Calculations on GaCrF₃ in P-1, triclinic with r²SCAN+U+rVV10 yield a magnetization M of 0.00 Bohr magnetons per atom.
Calculations on Na₄Sc₃VTe₈ in R-3m, rhombohedral with r²SCAN+rVV10 yield a magnetization M of 0.13 Bohr magnetons per atom.
Calculations on Cs3Na2YF9 in P-3m1 with r2SCAN yield a magnetization M of 0.07 Bohr magnetons per atom.
With r2SCAN, we obtain for Ti₆MoNi₅ in Immm, orthorhombic a magnetization M of 0.00 Bohr magnetons per atom.
Calculations on Ti4NiGe3 in I4/mcm with r2SCAN yield a magnetization M of 0.41 Bohr magnetons per atom.
Calculations on Rb₂UPu₂S₆ in C2/m, monoclinic with r²SCAN+rVV10 yield a magnetization M of 0.00 Bohr magnetons per atom.
With r²SCAN+U+rVV10, we obtain for AgCrCl6 in C2/m a magnetization M of 0.28 Bohr magnetons per atom.
Calculations on Rb₃AcPu₂S₆ in C2/m, monoclinic with r²SCAN+rVV10 yield a magnetization M of 0.83 Bohr magnetons per atom.
With r²SCAN+U+rVV10, we obtain for KCaMnCl6 in C2/c a magnetization M of 0.44 Bohr magnetons per atom.
Calculations on Mn4FeGe in Cmmm with r2SCAN yield a magnetization M of 0.00 Bohr magnetons per atom.
Calculations on RbCoNpSe3 in P21/m with r²SCAN+rVV10 yield a magnetization M of 0.03 Bohr magnetons per atom.
Calculations on TlAgCo₂Cl₆ in C2/c, monoclinic with r²SCAN+U+rVV10 yield a magnetization M of 0.00 Bohr magnetons per atom.